- InGaZnO4 (amorphous, low density, 5.53 g/cm³), O atom (bonded to 2 In and 1 Zn; 2.87 Å from the defect) at interstitial H (charge -1; as H on metal; nearest metals In at 1.8 Å, In at 2.1 Å, Zn at 2.9 Å, In at 3.4 Å and In at 3.5 Å): LAK on r2SCAN geometries (remark: such values missed their lab check; a learned potential made the glass; usually not the lowest form at this charge) ¹⁷O C_Q 5.09 MHz